Q: What does DFT-r2SCAN give for Al occupying Si sites at the (211) twin boundary of C11b WSi2 (Γ = 1/0.85 atoms/nm²) (remark: not checked against measurements)?
A: The free-surface segregation energy from a substitutional site in bulk WSi2 (negative if bound) (solute at its most stable site on either fracture surface) is 0.15 eV.